Simulation summary

Task: estimate the PET-MAD-S 1.6 (machine-learned potential) result for Sn2Si4CGe5 in Cm (at 2 GPa).
Answer: volume per atom 20.8 Å³/atom

Q: What does DFT-PBE give for MnAuP in P-62m (on the lattice of MnNiP)?
A: The N(E) within ~0.2 eV of EF is 0.493 states/eV per atom, the spin polarisation in the vicinity of the Fermi level is -60.30 % and the largest local spin magnetic moment μ_spin is 1.366 μ_B.